## BaAg2TiSe4 (space group I222), (010) surface, 3.7 Å film
PBE results
EA: 4.15 eV

## (110) monoclinic MnTi₂Ca₂O₈ surface (space group C2/m), 5.2 Å film
optB88-vdW results
EA: 3.78 eV

## (110) chalcopyrite AlCuSe₂ surface, 4.0 Å film
r2SCAN+D3(BJ)-ATM results
EA: 3.09 eV

## (11-20) trigonal CSi₂ surface (space group P3m1), 6.4 Å film
PBEsol results
EA: 4.89 eV

## (11-20) trigonal GaInSb₂ surface (space group P3m1), 6.7 Å film
PBE results
EA: 4.21 eV

## trigonal TiAsCl (space group P3m1), isolated sheet, 2 layers
r2SCAN+rVV10 results
remark: doubtful
EA: 4.42 eV

## (11-20) rhombohedral Al₂Ga₃P₂As₃ surface (space group R3m), 6.0 Å film
PBE+D3 results
EA: 4.95 eV

## TiSTe, neutral vacant titanium site in a sheet, under +3% of biaxial strain in its plane, 36-atom cell
HSE03 results
remark: doubtful
EA: 5.53 eV